wurtzite zinc oxide [P63mc, #186], Ir(Zn) center, charge 0, spin 3/2, about C3v symmetry, nucleus: Zn with 4 O at 1.96 to 1.98 Å, 3.26 Å from the atom with the most spin, mean of 6 alike by r²SCAN on HSE06 geometries (remark: the isotropic part lacks core polarization) => isotropic hyperfine coupling constant of ⁶⁷Zn -1.36 MHz, axial hyperfine parameter b(⁶⁷Zn) (where A∥ = a + 2b) -0.23 MHz
reaction Ru(Me-amd)2(CO)2* → Ru(Me-amd)2(CO)* + CO* on Ru(0001) precovered with 10.1 H per nm², 1.59 nm² cell, Me-amd: N,N'-dimethylacetamidinate by optB88-vdW//rev-vdW-DF2 (remark: the same calculation in rev-vdW-DF2 missed its lab check on clean surfaces' barriers; the search may have missed a lower arrangement of the layer; the clean surface was searched harder than the layer) => difference in gas-referenced transition-state energy between the covered and clean surfaces (covered − clean) 1.22 eV
monoclinic hafnium oxide [P21/c, #14], La(Hf)–Cu(i), charge 0, atom: Hf with 7 O at 2.02 to 2.26 Å and 1 Cu at 2.50 Å, 2.5 Å from the defect by HSE06 ΔSCF on r²SCAN geometries (remark: such values missed their lab check, which had only other elements; the frozen core may make Hf's shifts 10 to 20% too large) => change in hafnium 4f binding energy from its perfect-crystal value -0.29 eV
post-reactive complex for Rh(C2H5)2Cl + Zn(C2H5)2 → Rh(C2H5)3 + Zn(C2H5)Cl (ligand exchange, gas phase), S = 0 by r²SCAN-D4//ωB97X-D3(BJ) (remark: not checked against measurements) => H − H(separated reactants) at 298 K -150.2 kJ/mol
adsorbed Al(N(CH3)2)Cl on NiAl(100) with Al termination by RPBE//rev-vdW-DF2 (remark: the same calculation in rev-vdW-DF2 missed its lab check) => formation energy with Al(s), CH4(g), NH3(g), HCl(g) and H2(g) as reference species -0.39 eV
ruthenium monosilicide [Pm-3m, #221], vacancy-mediated Nb diffusion, Ru-site substitutional–vacancy pair, vacancy also on the Ru site by r2SCAN => net atomic charge of Nb from Bader analysis, lowest-energy state 0.70 e, m_Nb, lowest-energy state 0 Bohr magnetons, ΔV_rel (ground state) 0.1 Å3, minimum Nb-Si distance in the ground state 2.55 Å, minimum Nb-Ru distance in the ground state 2.96 Å
wurtzite GaN [P63mc], F on N's site next to S on N's site, net spin 1 μB at charge +2 and 0 μB at charge +1 by HSE06 + one-dimensional multiphonon theory (remark: one charge is never the lowest (negative U); the pair isn't bound at some charges; such values missed their lab check badly, and real capture can be far faster) => hole trapping cross-section at 300 K, direct multiphonon mechanism, trap charge +1 before capture 2.7e-18 cm², hole trapping cross-section at 150 K, direct multiphonon mechanism, trap charge +1 before capture 3e-19 cm², hole trapping cross-section at 450 K, direct multiphonon mechanism, trap charge +1 before capture 8.8e-18 cm², hole trapping coefficient at 300 K via direct multiphonon emission, trap charge state +1 prior to capture 2.7e-11 cm³/s, thermal activation energy of σp near 300 K, hole capture by the defect in charge state +1 0.08 eV
additional gallium atom in the amorphous Al3O3N matrix, q = +2, midgap Fermi level, mean over the most stable site in each supercell by r2SCAN (remark: not checked against measurements; a learned potential made the glass) => E_sol (ref. bulk Ga) 2.02 eV, E_sol (ref. free Ga atom) -0.82 eV
a-InGaZnO4 functionalized with OH at 6.9 groups/nm², C atom (in C12H33N4Zr; bonded to 2 H, N and C; one of 4 alike) of reacted Zr(NEtMe)4 (turned into C12H33N4Zr (with H from the slab, on Ga and O)), coverage 0.43 × 10¹⁴ cm⁻² by PBEsol ΔSCF on r²SCAN+rVV10 geometries (remark: its lab check passed, but had no case like this; one small patch, and a learned potential made the glass; the surface is metastable, as it has a lower form; other products may be lower) => C 1s core ionization energy (relative to the vacuum level of the surface with no adsorbate, calibrated using one experimental peak) 290.28 eV
silica [P41212, #92], tetragonal α-cristobalite, [110] tension, other five stress components relaxed by RPBE (remark: past the first instability in r2SCAN) => σ_true at 17.5% tensile strain 15.1 GPa, σ_true at 20% tensile strain 18.4 GPa, σ_true at 22.5% tensile strain 22.0 GPa, σ_true at 25% tensile strain 25.6 GPa, σ_true at 27.5% tensile strain 29.4 GPa, σ_true at 30% tensile strain 33.3 GPa
H-terminated Si(110) (one H per surface Si atom), etch step (*Si)(*SiH)SiI2 → the surface without it + SiI2(g) (SiI2 leaving; once the site has reacted with 1 HI), 1.25 nm² surface cell by r²SCAN+rVV10 => Si-Si distance at the transition state (a bond that the reaction breaks, shorter of two) 2.54 Å, Si-Si distance at the transition state (a bond that the reaction breaks, longer of two) 4.06 Å, lower bound on the imaginary frequency of the transition state 240 cm⁻¹
2H-WS2 (P63/mmc) with C on 2.08% of the S sites (7.7×10²⁰ cm⁻³), bulk layered crystal, periodic array of neutral dopants, at the undoped r2SCAN+rVV10 lattice, no spin-orbit coupling by LAK on r²SCAN+rVV10 geometries (remark: not checked against measurements; the valence band edge is ill-defined) => shift of the lowest VBM sublevel (doped − undoped) -0.283 eV, SW of the lowest VBM sublevel 60 %, Ev(doped) − Ev(undoped) for the second-lowest sublevel of the split edge 0.490 eV, spectral weight in the next-to-lowest level arising from valence band edge splitting 36 %
HZO [Pc, #7], N(O)–W(Hf), polar orthorhombic phase, Hf and Zr in alternate (001) planes, charge -1, spin 1, on the O site with 2 Hf and 2 Zr at a mean 2.19 Å, about C1 symmetry, nucleus: Zr with 6 O at 2.07 to 2.27 Å and 1 N at 2.09 Å, 3.4 Å from the atom with the most spin by HSE06 (remark: hardly checked against measurements for such a metal; the isotropic part is numerically unsure by about 3 MHz; the isotropic part lacks core polarization) => ⁹¹Zr principal hyperfine coupling constant of smallest magnitude -3.56 MHz, intermediate-magnitude principal value of the ⁹¹Zr hyperfine tensor -4.55 MHz, ⁹¹Zr hyperfine interaction tensor eigenvalue of greatest magnitude -5.15 MHz
Ga DB backed by three As atoms near the GaAs(110)/HfO2 interface, 1.0 Å into the GaAs from interface 1, the upper (110) face of GaAs against HfO2, total charge 0, reaction: Ga• + H2 → Ga-H + H by r2SCAN (remark: one path at one site in one model; not checked against measurements) => reaction energy ΔEr with non-interacting reactants and non-interacting products 1.52 eV
titanium disilicide [Cmcm, #63], free-standing (010) slab, 4.96 nm thick,, 36 atomic layers thick, Si surface and Ti subsurface layers 1.99 Å apart on each side before relaxation, [100] transport at 300 K, resolved by projection onto atom-centered spheres by r2SCAN => layer-resolved ballistic conductance fraction (layer 1 from the top, Si plane) 5.3 %, layer-resolved ballistic conductance fraction (layer 2 from the top, Ti plane) 7.4 %, layer-resolved ballistic conductance fraction (layer 3 from the top, Si plane) 0.7 %, layer-resolved ballistic conductance fraction (layer 4 from the top, Si plane) 0.5 %, layer-resolved ballistic conductance fraction (layer 5 from the top, Ti plane) 5.6 %, layer-resolved ballistic conductance fraction (layer 6 from the top, Si plane) 1.1 %
Sc substituting for one Si atom in the first atomic plane of the Si-terminated (011) surface of RhSi in the MnP-type structure, axis convention b < a < c by r²SCAN+rVV10 on rescaled rev-vdW-DF2 geometries (remark: the same calculation in rev-vdW-DF2 missed its lab check on pure metals) => ΔE_sub (Sc from Sc(s), Si to Si(s)) -0.42 eV, seg. energy (ref. like site at depth 4.2 Å, negative favors this site) -1.50 eV